Computed values

ThSb in Pm-3m / r2SCAN+rVV10 / imaginary part of the interband dielectric function at 0.5 eV: 13 / imaginary part of the interband dielectric function at 0.75 eV: 16 / imaginary part of the interband dielectric function at 1 eV: 16 / imaginary part of the interband dielectric function at 1.25 eV: 16 / imaginary part of the interband dielectric function at 1.5 eV: 16 / imaginary part of the interband dielectric function at 2 eV: 17
Y2Mg3Cu4 in C2/m / r²SCAN / imaginary part of the interband dielectric function at 3 eV: 8.8 / imaginary part of the interband dielectric function at 5 eV: 5.1
CaRh2GaGe in I4mm / r²SCAN / imaginary part of the interband dielectric function at 3 eV: 11 / imaginary part of the interband dielectric function at 5 eV: 5.1
Ta2WSe6 in C2/m / r2SCAN+rVV10 / imaginary part of the interband dielectric function at 3 eV: 7.2 / imaginary part of the interband dielectric function at 5 eV: 9.7
ZrMn3Rh4 in Im-3m / r²SCAN / imaginary part of the interband dielectric function at 0.5 eV: 38 / imaginary part of the interband dielectric function at 0.75 eV: 21 / imaginary part of the interband dielectric function at 1 eV: 28 / imaginary part of the interband dielectric function at 1.25 eV: 39 / imaginary part of the interband dielectric function at 1.5 eV: 28 / imaginary part of the interband dielectric function at 2 eV: 19
PrCuSn2 in Cmcm / r²SCAN / imaginary part of the interband dielectric function at 3 eV: 14 / imaginary part of the interband dielectric function at 5 eV: 8.5
Ni6Cu2N in Fm-3m / r²SCAN / imaginary part of the interband dielectric function at 3 eV: 12 / imaginary part of the interband dielectric function at 5 eV: 8.2
CaCu2Ge2 in I4/mmm / r²SCAN / imaginary part of the interband dielectric function at 0.5 eV: 24 / imaginary part of the interband dielectric function at 0.75 eV: 20 / imaginary part of the interband dielectric function at 1 eV: 12 / imaginary part of the interband dielectric function at 1.25 eV: 9.8 / imaginary part of the interband dielectric function at 1.5 eV: 8.1 / imaginary part of the interband dielectric function at 2 eV: 8.9
Ta2V3Si in P63/mmc / r²SCAN / imaginary part of the interband dielectric function at 0.5 eV: 95 / imaginary part of the interband dielectric function at 0.75 eV: 47 / imaginary part of the interband dielectric function at 1 eV: 35 / imaginary part of the interband dielectric function at 1.25 eV: 39 / imaginary part of the interband dielectric function at 1.5 eV: 35 / imaginary part of the interband dielectric function at 2 eV: 28
Y4SbTeSe2 in P2/m / r2SCAN+rVV10 / imaginary part of the interband dielectric function at 0.5 eV: 46 / imaginary part of the interband dielectric function at 0.75 eV: 14 / imaginary part of the interband dielectric function at 1 eV: 24 / imaginary part of the interband dielectric function at 1.25 eV: 11 / imaginary part of the interband dielectric function at 1.5 eV: 6.3 / imaginary part of the interband dielectric function at 2 eV: 4.6
La6As5Te in C2/m / r2SCAN+rVV10 / imaginary part of the interband dielectric function at 0.5 eV: 0.38 / imaginary part of the interband dielectric function at 0.75 eV: 0.10 / imaginary part of the interband dielectric function at 1 eV: 0.05 / imaginary part of the interband dielectric function at 1.25 eV: 0.19 / imaginary part of the interband dielectric function at 1.5 eV: 2.9 / imaginary part of the interband dielectric function at 2 eV: 8.1
Nb2Cr3Ga in R-3m / r²SCAN / imaginary part of the interband dielectric function at 0.5 eV: 77 / imaginary part of the interband dielectric function at 0.75 eV: 59 / imaginary part of the interband dielectric function at 1 eV: 55 / imaginary part of the interband dielectric function at 1.25 eV: 45 / imaginary part of the interband dielectric function at 1.5 eV: 38 / imaginary part of the interband dielectric function at 2 eV: 32
AgAuSe in P21 / r2SCAN+rVV10 / imaginary part of the interband dielectric function at 0.5 eV: 4.8 / imaginary part of the interband dielectric function at 0.75 eV: 4.6 / imaginary part of the interband dielectric function at 1 eV: 4.6 / imaginary part of the interband dielectric function at 1.25 eV: 6.8 / imaginary part of the interband dielectric function at 1.5 eV: 7.6 / imaginary part of the interband dielectric function at 2 eV: 6.5
Y2Pd2Pt4Si in I4/mmm / r²SCAN / imaginary part of the interband dielectric function at 0.5 eV: 68 / imaginary part of the interband dielectric function at 0.75 eV: 38 / imaginary part of the interband dielectric function at 1 eV: 26 / imaginary part of the interband dielectric function at 1.25 eV: 17 / imaginary part of the interband dielectric function at 1.5 eV: 22 / imaginary part of the interband dielectric function at 2 eV: 22
WCr3 in Fm-3m / r²SCAN / imaginary part of the interband dielectric function at 0.5 eV: 29 / imaginary part of the interband dielectric function at 0.75 eV: 11 / imaginary part of the interband dielectric function at 1 eV: 12 / imaginary part of the interband dielectric function at 1.25 eV: 18 / imaginary part of the interband dielectric function at 1.5 eV: 28 / imaginary part of the interband dielectric function at 2 eV: 39
HfRh6Ga5 in Cmmm / r²SCAN / imaginary part of the interband dielectric function at 3 eV: 16 / imaginary part of the interband dielectric function at 5 eV: 9.0
ZrNiAuIn in F-43m / r²SCAN / imaginary part of the interband dielectric function at 3 eV: 15 / imaginary part of the interband dielectric function at 5 eV: 9.4
Sc2Zn15Al2 in R-3m / r²SCAN / imaginary part of the interband dielectric function at 0.5 eV: 55 / imaginary part of the interband dielectric function at 0.75 eV: 50 / imaginary part of the interband dielectric function at 1 eV: 45 / imaginary part of the interband dielectric function at 1.25 eV: 38 / imaginary part of the interband dielectric function at 1.5 eV: 40 / imaginary part of the interband dielectric function at 2 eV: 33
La3NiSn7 in Amm2 / r²SCAN / imaginary part of the interband dielectric function at 3 eV: 14 / imaginary part of the interband dielectric function at 5 eV: 7.3
LaZrIr2Al in I-4m2 / r²SCAN / imaginary part of the interband dielectric function at 0.5 eV: 51 / imaginary part of the interband dielectric function at 0.75 eV: 53 / imaginary part of the interband dielectric function at 1 eV: 34 / imaginary part of the interband dielectric function at 1.25 eV: 21 / imaginary part of the interband dielectric function at 1.5 eV: 17 / imaginary part of the interband dielectric function at 2 eV: 15
BaNi6Al12 in R-3m / r²SCAN / imaginary part of the interband dielectric function at 0.5 eV: 91 / imaginary part of the interband dielectric function at 0.75 eV: 53 / imaginary part of the interband dielectric function at 1 eV: 36 / imaginary part of the interband dielectric function at 1.25 eV: 31 / imaginary part of the interband dielectric function at 1.5 eV: 29 / imaginary part of the interband dielectric function at 2 eV: 27
V3AuN in Pm-3m / r²SCAN / imaginary part of the interband dielectric function at 3 eV: 16 / imaginary part of the interband dielectric function at 5 eV: 6.3
A15 Nb3Au / r²SCAN / imaginary part of the interband dielectric function at 3 eV: 17 / imaginary part of the interband dielectric function at 5 eV: 8.7
Sr2CaAu6 in P6/mmm / r²SCAN / imaginary part of the interband dielectric function at 0.5 eV: 32 / imaginary part of the interband dielectric function at 0.75 eV: 6.7 / imaginary part of the interband dielectric function at 1 eV: 3.0 / imaginary part of the interband dielectric function at 1.25 eV: 2.9 / imaginary part of the interband dielectric function at 1.5 eV: 10 / imaginary part of the interband dielectric function at 2 eV: 11
Pt3IrS8 in R-3m / r2SCAN+rVV10 / imaginary part of the interband dielectric function at 0.5 eV: 21 / imaginary part of the interband dielectric function at 0.75 eV: 9.9 / imaginary part of the interband dielectric function at 1 eV: 4.3 / imaginary part of the interband dielectric function at 1.25 eV: 4.4 / imaginary part of the interband dielectric function at 1.5 eV: 5.8 / imaginary part of the interband dielectric function at 2 eV: 7.2
Ti5Fe4In in P4/mmm / r²SCAN / imaginary part of the interband dielectric function at 3 eV: 18 / imaginary part of the interband dielectric function at 5 eV: 10
AgHf2S4 in Fd-3m / r²SCAN / imaginary part of the interband dielectric function at 3 eV: 7.4 / imaginary part of the interband dielectric function at 5 eV: 4.7
Y3Mg3Ag2Au in P-62m / r²SCAN / imaginary part of the interband dielectric function at 0.5 eV: 96 / imaginary part of the interband dielectric function at 0.75 eV: 42 / imaginary part of the interband dielectric function at 1 eV: 26 / imaginary part of the interband dielectric function at 1.25 eV: 21 / imaginary part of the interband dielectric function at 1.5 eV: 24 / imaginary part of the interband dielectric function at 2 eV: 16
YNi4Ge2 in P42/mnm / r²SCAN / imaginary part of the interband dielectric function at 0.5 eV: 77 / imaginary part of the interband dielectric function at 0.75 eV: 60 / imaginary part of the interband dielectric function at 1 eV: 38 / imaginary part of the interband dielectric function at 1.25 eV: 33 / imaginary part of the interband dielectric function at 1.5 eV: 23 / imaginary part of the interband dielectric function at 2 eV: 18
LaAgAu in P-6m2 / r²SCAN / imaginary part of the interband dielectric function at 3 eV: 4.1 / imaginary part of the interband dielectric function at 5 eV: 6.0
CaPdBN in P4/nmm / r²SCAN / imaginary part of the interband dielectric function at 0.5 eV: 65 / imaginary part of the interband dielectric function at 0.75 eV: 11 / imaginary part of the interband dielectric function at 1 eV: 2.9 / imaginary part of the interband dielectric function at 1.25 eV: 2.5 / imaginary part of the interband dielectric function at 1.5 eV: 5.0 / imaginary part of the interband dielectric function at 2 eV: 5.3
Pt5Zn4Ga in P4/mmm / r²SCAN / imaginary part of the interband dielectric function at 3 eV: 11 / imaginary part of the interband dielectric function at 5 eV: 6.8